Computed values

Q: What does PBE give for ordered Sn0.5Ge0.5BiSbTe4 in P2?
A: The formation energy is -0.09 eV/atom.